GGA-PBE predicts that RbLiF2 (C2/c) (remark: doubtful) has a hole eff. mass (directional harmonic avg.) of 6.353 m0.
GGA-PBE predicts that ordered W0.75Mo0.25O3 (No. 75) (biaxially strained by -2% in the (001) plane) (remark: doubtful) has a hole eff. mass (directional harmonic avg.) of 1.589 m0.
LDA gives CaCl2-type calcium bromide a hole eff. mass (directional harmonic avg.) of 0.803 m0.
GGA-PBE gives KLaZr2O6 (No. 25) (remark: doubtful) a hole eff. mass (directional harmonic avg.) of 1.971 m0.
GGA-PBE predicts that LiCdAsO4 (I-4) (remark: doubtful) has a hole eff. mass (directional harmonic avg.) of 4.000 m0.
GGA-PBE gives ordered Ga0.5Al0.5N (No. 160) ((0001) biaxial strain, ε∥ = +3%, ε⊥ = 0) a hole eff. mass (directional harmonic avg.) of 0.439 m0, an E_strain of 27.36 meV per atom and an average of the two in-plane principal stresses (tension taken as positive) of 12.35 GPa.
GFN1-xTB (tight binding) predicts that Zr2SnPtS8 (No. 12) (remark: doubtful: the gap is so narrow that the bands may be inverted) has a hole eff. mass (directional harmonic avg.) of 0.775 m0.
rev-vdW-DF2 predicts that Sn3CdO4 (Cm) has a hole eff. mass (directional harmonic avg.) of 1.521 m0.
GGA-PBE gives LuAlGa2O6 (No. 8) (remark: doubtful) a hole eff. mass (directional harmonic avg.) of 0.908 m0.
r²SCAN gives cubic perovskite cesium cadmium fluoride (remark: doubtful) a hole eff. mass (directional harmonic avg.) of 0.987 m0.
GGA-PBEsol predicts that ordered Hf0.5Zr0.5SiO4 (No. 82) (uniaxial [001] strain of -2%) (remark: doubtful) has a hole eff. mass (directional harmonic avg.) of 1.403 m0.
TPSS predicts that ordered Hf0.25Zr0.75O2 (No. 1) (remark: doubtful) has a hole eff. mass (directional harmonic avg.) of 2.654 m0.
LDA predicts that InGaAlP3 (No. 44) (constrained to the InGaAlAs3 lattice) has a hole eff. mass (directional harmonic avg.) of 0.159 m0.
LDA predicts that ordered SnS0.75Se1.25 (No. 8) (biaxially strained by -1% in the (100) plane) (remark: doubtful) has a hole eff. mass (directional harmonic avg.) of 0.607 m0.
GGA-PBEsol gives MgGe3O7 (No. 5) (remark: doubtful) a hole eff. mass (directional harmonic avg.) of 5.286 m0.
PBE+D3(BJ) predicts that InGaZnO4 (IGZO) (No. 160) (uniaxial [11-20] strain of -1%) has a hole eff. mass (directional harmonic avg.) of 1.091 m0.
r2SCAN+D3(BJ) gives Cd2Zr2P3Cl3 (C2/m) (remark: doubtful) a hole eff. mass (directional harmonic avg.) of 1.240 m0.
r²SCAN gives ordered Cd0.25Zn0.75O (No. 6) (biaxially strained by +3% in the (001) plane) a hole eff. mass (directional harmonic avg.) of 0.398 m0.
LDA (VWN) gives AlBN2 (No. 115) (remark: doubtful) a hole eff. mass (directional harmonic avg.) of 0.739 m0.
GGA-PBEsol gives KLaTi2O6 (No. 38) a hole eff. mass (directional harmonic avg.) of 1.252 m0.
rev-vdW-DF2 gives tetragonal BiOBr (P4/nmm) (-0.75% uniaxial strain along [100]) (remark: doubtful) a hole eff. mass (directional harmonic avg.) of 1.077 m0.
GGA-PBEsol gives Hf2SnSiO8 (I-4m2) (remark: doubtful) a hole eff. mass (directional harmonic avg.) of 3.791 m0.
PBE+D3 gives Li2MgSi2O6 (No. 148) (external pressure of 9 GPa) a hole eff. mass (directional harmonic avg.) of 2.115 m0.
GGA-PBE predicts that Cd3ZnS4 (Pm) (-1% biaxial strain in the (001) plane) has a hole eff. mass (directional harmonic avg.) of 0.338 m0.